Simulation summary

G0W0@ωB97X-D3(BJ)//ωB97X-D3(BJ) gives gaseous GeF4(thf) (name: tetrafluoro(tetrahydrofuran)germanium) (remark: not checked against measurements) an electron binding energy of occupied level 18, numbered downward from the highest with degenerate levels taken together of 20.9 eV, an electron binding energy of occupied level 19, numbered downward from the highest with degenerate levels taken together of 21.1 eV, an electron binding energy of occupied level 20, numbered downward from the highest with degenerate levels taken together of 25.0 eV, an electron binding energy of occupied level 21, numbered downward from the highest with degenerate levels taken together of 26.2 eV, an electron binding energy of occupied level 22, numbered downward from the highest with degenerate levels taken together of 33.4 eV and an electron binding energy of occupied level 23, numbered downward from the highest with degenerate levels taken together of 35.6 eV.